monoclinic zirconia, substitutional silicon impurity at the zirconium site next to a vacancy on the oxygen sublattice, global-minimum configuration found for each charge state by DD-r2SCAN (remark: not checked against measurements) => relaxation volume in charge state -1 with the Fermi level at the valence band maximum 5.0 Å3, relaxation volume ΔV_rel of the -1 charge state, Fermi energy at the conduction band edge 4.7 Å3
4H-SiC [P63mc], Rh on Si's site, in its lowest form at each charge by DD-r2SCAN (remark: not checked against measurements) => V_rel (q = 0) 5.2 Å3, slope of the defect formation energy versus biaxial strain in the (001) plane (tensile positive) for charge state 0 -73 meV/%, formation energy change per unit tensile strain under [100] uniaxial stress, defect charge 0 -29 meV/%
fcc platinum, platinum vacancy, in the most stable geometry along its diffusion pathway by DFT-PBEsol (remark: this method missed its lab check) => V_rel -6.6 Å3
alpha-quartz silica [#154], substitutional beryllium impurity at the silicon site, global-minimum configuration found for each charge state by DD-r2SCAN (remark: not checked against measurements) => relaxation volume in charge state -2 with the Fermi level at the valence band maximum -3.1 Å3, relaxation volume ΔV_rel of the -2 charge state, Fermi energy at the conduction band edge -44.4 Å3, dΔE_f/dε for (001) in-plane biaxial strain (positive in tension), q = -2, ε_F = 0 at the VBM -3 meV/%, formation energy change per unit tensile strain under [100] uniaxial stress, q = -2, E_F at the valence band maximum -1 meV/%
zinc-blende Si₀.₅Ge₀.₅, substitutional boron impurity at the silicon site next to a substitutional antimony impurity at the silicon site, ordered alloy, lowest-energy configuration for each charge state by DD-r2SCAN (remark: not checked against measurements) => V_rel (q = 0) -4.3 Å3, lowest (most negative or least positive) strain derivative of the formation energy among defect orientations, (001) biaxial tension, q = 0 26 meV/%, biaxial strain coefficient of the defect formation energy ((001) plane, tensile positive), highest value over all orientations, charge state 0 32 meV/%, rate of change of the formation energy with uniaxial-stress tensile strain along [110], q = 0, lowest value over orientations 9 meV/%, maximum ∂E_form/∂ε over orientations, uniaxial tension along [110] with lateral relaxation, charge state 0 16 meV/%
bixbyite indium oxide [#206], substitutional technetium impurity at the indium site, global-minimum configuration found for each charge state by DD-r2SCAN (remark: not checked against measurements) => relaxation volume in charge state +3 with the Fermi level at the valence band maximum 0.9 Å3, relaxation volume ΔV_rel of the +3 charge state, Fermi energy at the conduction band edge 17.9 Å3
monoclinic HfO2 [P21/c], interstitial Co, in its lowest form at each charge by DFT-r2SCAN (remark: not checked against measurements) => relaxation volume in charge state +3 with the Fermi level at the valence band maximum 6.6 Å3, relaxation volume ΔV_rel of the +3 charge state, Fermi energy at the conduction band edge 9.2 Å3
rhodium [#225], substitutional tin impurity next to a rhodium vacancy, in the most stable geometry along its diffusion pathway by RPBE (remark: the same calculation in PBEsol missed its lab check) => V_rel 0.9 Å3
diamond cubic Si [Fd-3m], vanadium (V, which isn't a vacancy) on Si's site, in its lowest form at each charge by DFT-r2SCAN (remark: the spin is unsure) => V_rel (q = 0) 5.3 Å3, lowest (most negative or least positive) strain derivative of the formation energy among defect orientations, (001) biaxial tension, q = 0 -56 meV/%, biaxial strain coefficient of the defect formation energy ((001) plane, tensile positive), highest value over all orientations, charge state 0 -10 meV/%, rate of change of the formation energy with uniaxial-stress tensile strain along [110], q = 0, lowest value over orientations -26 meV/%, maximum ∂E_form/∂ε over orientations, uniaxial tension along [110] with lateral relaxation, charge state 0 -5 meV/%
ruthenium aluminide [#221], off-center O on Ru's site by DFT-r2SCAN => relaxation volume in a 216-site supercell 2.3 Å3, separation between the defect atom and its nearest Al neighbour 1.83 angstrom, off-centre displacement of the O defect atom from its site 1.23 angstrom, Bader charge on the O point-defect atom -1.49 e
face-centered cubic aluminum, substitutional lithium impurity by DFT-PBEsol (remark: this method missed its lab check) => V_rel -0.9 Å3, formation energy sensitivity to equibiaxial tensile strain in the (111) plane, ∂E_form/∂ε 5 meV/%, strain derivative of the defect formation energy under uniaxial tension along [100] 1 meV/%
Cu [Fm-3m], Cl on Cu's site by DFT-r2SCAN => relaxation volume in a 216-site supercell 8.7 Å3, separation between the defect atom and its nearest Cu neighbour 2.62 angstrom, Bader charge on the Cl point-defect atom -0.61 e
α-Ti [P63/mmc], Mo on Ti's site by RPBE (remark: the same calculation in PBEsol missed its lab check) => V_rel -2.4 Å3, formation energy sensitivity to equibiaxial tensile strain in the (001) plane, ∂E_form/∂ε 14 meV/%, rate of change of the formation energy with uniaxial-stress tensile strain along [100], lowest value over orientations -43 meV/%, maximum ∂E_form/∂ε over orientations, uniaxial tension along [100] with lateral relaxation 28 meV/%
α-alumina [#167], substitutional carbon impurity at the aluminum site next to an oxygen interstitial, global-minimum configuration found for each charge state by DFT-r2SCAN (remark: not checked against measurements) => relaxation volume in charge state -3 with the Fermi level at the valence band maximum 22.9 Å3, relaxation volume ΔV_rel of the -3 charge state, Fermi energy at the conduction band edge -1.0 Å3, dΔE_f/dε for (001) in-plane biaxial strain (positive in tension), q = -3, ε_F = 0 at the VBM -760 meV/%, strain sensitivity of the defect formation energy under [100] uniaxial tensile stress, signed minimum over orientations (q = -3, Fermi level at VBM) -320 meV/%, formation energy change per unit tensile strain under [100] uniaxial stress, highest value over orientations, q = -3, E_F at the valence band maximum -193 meV/%
TiB2 [P6/mmm], Ti migration by the vacancy mechanism, self-diffusion by DFT-r2SCAN => ground-state relaxation volume -1.8 Å3, defect relaxation volume in the saddle-point configuration 4.3 Å3
IGZO [#10], substitutional tungsten impurity at the gallium site, cation-ordered structure, lowest-energy configuration for each charge state by DFT-HSE06 (remark: not checked against measurements) => relaxation volume in charge state +1 with the Fermi level at the valence band maximum 8.7 Å3, relaxation volume ΔV_rel of the +1 charge state, Fermi energy at the conduction band edge 12.4 Å3
wurtzite gallium nitride, substitutional zirconium impurity at the gallium site, global-minimum configuration found for each charge state by DD-r2SCAN (remark: not checked against measurements) => relaxation volume in charge state +1 with the Fermi level at the valence band maximum 7.9 Å3, relaxation volume ΔV_rel of the +1 charge state, Fermi energy at the conduction band edge 13.9 Å3, dΔE_f/dε for (001) in-plane biaxial strain (positive in tension), q = +1, ε_F = 0 at the VBM -224 meV/%, formation energy change per unit tensile strain under [100] uniaxial stress, q = +1, E_F at the valence band maximum -75 meV/%
fcc nickel, substitutional tantalum impurity by DFT-PBEsol (remark: the same calculation in RPBE missed its lab check) => V_rel 6.3 Å3, formation energy sensitivity to equibiaxial tensile strain in the (111) plane, ∂E_form/∂ε -127 meV/%, strain derivative of the defect formation energy under uniaxial tension along [100] -25 meV/%
AlN₂Ti [#141], F trapped at a vacancy of Ti, F next to 2 Ti and 5 N and 1 Al, one Al atom moved from its own site to a site of Ti by DFT-r2SCAN (remark: rough, from a coarse k-mesh) => V_rel 3.0 Å3
boron nitride [#216], boron on the nitrogen site, global-minimum configuration found for each charge state by DD-r2SCAN (remark: not checked against measurements) => relaxation volume in charge state -2 with the Fermi level at the valence band maximum 5.7 Å3, relaxation volume ΔV_rel of the -2 charge state, Fermi energy at the conduction band edge 4.5 Å3, dΔE_f/dε for (001) in-plane biaxial strain (positive in tension), q = -2, ε_F = 0 at the VBM -230 meV/%, formation energy change per unit tensile strain under [110] uniaxial stress, q = -2, E_F at the valence band maximum -116 meV/%
magnesium oxide [#225], substitutional fluorine impurity at the oxygen site next to a substitutional fluorine impurity at the oxygen site, global-minimum configuration found for each charge state by DFT-r2SCAN (remark: not checked against measurements) => V_rel (q = 0) 15.9 Å3, lowest (most negative or least positive) strain derivative of the formation energy among defect orientations, (001) biaxial tension, q = 0 -285 meV/%, biaxial strain coefficient of the defect formation energy ((001) plane, tensile positive), highest value over all orientations, charge state 0 -201 meV/%, rate of change of the formation energy with uniaxial-stress tensile strain along [110], q = 0, lowest value over orientations -173 meV/%, maximum ∂E_form/∂ε over orientations, uniaxial tension along [110] with lateral relaxation, charge state 0 -96 meV/%
hafnon (hafnium silicate), nitrogen at an interstitial site, in the most stable geometry along its diffusion pathway by DFT-HSE06 (remark: a rival form or path lies close; not checked against measurements) => relaxation volume in charge state -3 with the Fermi level at the valence band maximum 6.4 Å3, relaxation volume ΔV_rel of the -3 charge state, Fermi energy at the conduction band edge -5.5 Å3
zinc-blende gallium phosphide [#216], substitutional titanium impurity at the gallium site, global-minimum configuration found for each charge state by DD-r2SCAN (remark: not checked against measurements) => relaxation volume in charge state -1 with the Fermi level at the valence band maximum 7.1 Å3, relaxation volume ΔV_rel of the -1 charge state, Fermi energy at the conduction band edge 9.9 Å3, dΔE_f/dε for (001) in-plane biaxial strain (positive in tension), q = -1, ε_F = 0 at the VBM -46 meV/%, formation energy change per unit tensile strain under [110] uniaxial stress, q = -1, E_F at the valence band maximum -23 meV/%
Si2N2O [Cmc21], F on O's site next to a vacancy of N, in its lowest form at each charge by DFT-r2SCAN (remark: not checked against measurements) => relaxation volume in charge state -1 with the Fermi level at the valence band maximum -3.0 Å3, relaxation volume ΔV_rel of the -1 charge state, Fermi energy at the conduction band edge -13.6 Å3